As1 Ga1 In1 N1 (R3m) by MACE-MPA-0 (machine-learned potential) -> elastic constant C44 23.38 GPa, Poisson's ratio (Hill average) 0.356, Vickers hardness (empirical estimate) 3.553 GPa, longitudinal speed of sound in a polycrystal 4.249 km/s, transverse speed of sound in a polycrystal 2.010 km/s, elastic Debye temperature 250.2 K
Ge1 Lu2 Mo1 O8 (I-4) by PET-MAD-S 1.6 (machine-learned potential) -> elastic constant C44 28.87 GPa, Poisson's ratio (Hill average) 0.382, longitudinal speed of sound in a polycrystal 5.138 km/s, transverse speed of sound in a polycrystal 2.242 km/s, elastic Debye temperature 334.5 K